Crystal  Space group  Case  Theory  Remark  Result
C4H5N3O2  P1  -1% uniaxial strain along [010]  rVV10  -  direction-averaged hole mass m$_{h}$ (harmonic mean) 1.555 m₀; E$_{strained}$ − E$_{unstrained}$ 0.132 meV per atom; uniaxial stress σ (positive in tension) -0.436 GPa
ZrHf$_{2}$GeO$_{8}$  P$\bar{4}$2m  -  GGA-PBEsol  doubtful  direction-averaged hole mass m$_{h}$ (harmonic mean) 2.576 m₀
Co8P8Te5Se3  P1  -2% biaxial strain in the (001) plane  GGA-PBEsol  doubtful: the cell isn't fully relaxed  direction-averaged hole mass m$_{h}$ (harmonic mean) 0.417 m₀; E$_{strained}$ − E$_{unstrained}$ 14.75 meV per atom; direction-averaged in-plane stress σ$_{ip}$ (positive for tension) -7.910 GPa
C$_{4}$H$_{4}$I$_{2}$HgN$_{2}$  C2/c  at the lattice parameters of C$_{4}$H$_{4}$Br$_{2}$HgN$_{2}$  r2SCAN+D3(BJ)  -  direction-averaged hole mass m$_{h}$ (harmonic mean) 0.447 m₀
NO$_{2}$  P$\bar{1}$  pressurized to 1.5 GPa  r2SCAN+D3(BJ)  doubtful  direction-averaged hole mass m$_{h}$ (harmonic mean) 1.205 m₀
Mg2Zn3S2Te3  R3m  -  LDA  -  direction-averaged hole mass m$_{h}$ (harmonic mean) 0.274 m₀
AlMgCuSe$_{3}$  Cm  -  r²SCAN  doubtful  direction-averaged hole mass m$_{h}$ (harmonic mean) 0.924 m₀
AlCr$_{2}$YO$_{6}$  R3  -  HSEsol  doubtful  direction-averaged hole mass m$_{h}$ (harmonic mean) 4.935 m₀
LaPbO2Br  I4mm  -  TASK  -  direction-averaged hole mass m$_{h}$ (harmonic mean) 2.379 m₀
C4H6N4O3S2  P-1  -1.5% biaxial strain in the (100) plane  LDA  doubtful  direction-averaged hole mass m$_{h}$ (harmonic mean) 5.614 m₀
Zn$_{2}$HgBeSe$_{4}$  R3m  -  GGA-PBEsol  -  direction-averaged hole mass m$_{h}$ (harmonic mean) 0.182 m₀
ordered Sr$_{0.5}$Ca$_{0.5}$Se$_{2}$  P4/nbm  -  r²SCAN  -  direction-averaged hole mass m$_{h}$ (harmonic mean) 0.434 m₀; median energy of optical excitations 5.180 eV
Ag$_{4}$Y$_{4}$Se$_{3}$STe$_{4}$  Pm  under +1.8% shear between [001] and [010]  GGA-PBEsol  -  direction-averaged hole mass m$_{h}$ (harmonic mean) 0.643 m₀; E$_{strained}$ − E$_{unstrained}$ 0.509 meV per atom; stress in shear 0.347 GPa
Ge$_{3}$Cl$_{2}$Br$_{4}$  P$\bar{3}$m1  -  rev-vdW-DF2  doubtful  direction-averaged hole mass m$_{h}$ (harmonic mean) 3.605 m₀
NbK$_{3}$O$_{2}$SeS  Cmm2  -  r²SCAN  -  direction-averaged hole mass m$_{h}$ (harmonic mean) 2.077 m₀; relative energy E$_{rel}$ (reference: Cm ordering) 1.615 meV per atom
monoclinic NbAlO$_{4}$  -  uniaxial strain ∥ [010]: +1.5%  AM05  doubtful  direction-averaged hole mass m$_{h}$ (harmonic mean) 3.140 m₀
C$_{8}$H$_{5}$ClN$_{4}$  P$\bar{1}$  (001)-plane biaxial strain: +0.5%  r²SCAN  -  direction-averaged hole mass m$_{h}$ (harmonic mean) 2.120 m₀
Zn2Cd3SSe4  Imm2  -  GGA-PBEsol  -  direction-averaged hole mass m$_{h}$ (harmonic mean) 0.198 m₀; G$_{VRH}$ 20.10 GPa; Young's modulus E in the Hill approximation 54.13 GPa; Poisson's ratio (Voigt–Reuss–Hill average) 0.346; polycrystalline P-wave velocity 3.979 km/s
Pb$_{4}$SSe$_{2}$Te  C2/m  (001)-plane biaxial strain: +1.5%  GGA-PBEsol  doubtful  direction-averaged hole mass m$_{h}$ (harmonic mean) 0.118 m₀
ordered Mg$_{0.125}$Zn$_{0.875}$O  Cm  -  GGA-PBEsol  -  direction-averaged hole mass m$_{h}$ (harmonic mean) 0.536 m₀
C$_{10}$H$_{16}$N$_{2}$S$_{2}$  P$\bar{1}$  pressurized to 1 GPa  r2SCAN+D4  -  direction-averaged hole mass m$_{h}$ (harmonic mean) 1.491 m₀
C$_{3}$H$_{9}$ISn  P2$_{1}$/m  -  r2SCAN+D3(BJ)-ATM  doubtful  direction-averaged hole mass m$_{h}$ (harmonic mean) 3.288 m₀
GeClF3  Cmc21  at 3 GPa  HSE06+D3  doubtful  direction-averaged hole mass m$_{h}$ (harmonic mean) 3.480 m₀
Mg3Sn2ZnO6  P4mm  -  LDA  -  direction-averaged hole mass m$_{h}$ (harmonic mean) 2.050 m₀
Ba4Au2BiP  Pmmm  -  HLE17  doubtful  direction-averaged hole mass m$_{h}$ (harmonic mean) 0.230 m₀
B$_{2}$PAs  R3m  (10$\bar{1}$0)-plane biaxial strain: -1.2%  GLLB-SC  -  direction-averaged hole mass m$_{h}$ (harmonic mean) 0.263 m₀
Sn$_{3}$Nb$_{2}$S$_{10}$  C2/m  -  rVV10  -  direction-averaged hole mass m$_{h}$ (harmonic mean) 0.862 m₀
BaGe$_{7}$P$_{12}$  R$\bar{3}$  -  TASK  -  direction-averaged hole mass m$_{h}$ (harmonic mean) 0.501 m₀
Ga$_{2}$CS  I$\bar{4}$2d  at the lattice parameters of Al$_{2}$CS  r²SCAN  -  direction-averaged hole mass m$_{h}$ (harmonic mean) 0.351 m₀; G$_{VRH}$ 74.67 GPa; Young's modulus E in the Hill approximation 189.8 GPa; stiffness matrix element C44 103.2 GPa; transverse elastic wave velocity in the polycrystal 3.856 km/s
KAsN2  Fd-3m  -  GGA-PBEsol  doubtful  direction-averaged hole mass m$_{h}$ (harmonic mean) 1.045 m₀
SnCd$_{2}$Pb$_{2}$Se$_{5}$  P$\bar{1}$  -  revTPSS  -  direction-averaged hole mass m$_{h}$ (harmonic mean) 0.380 m₀
Cs₂ZnSi  #63  -3% biaxial strain in the (001) plane  LDA  -  direction-averaged hole mass m$_{h}$ (harmonic mean) 0.521 m₀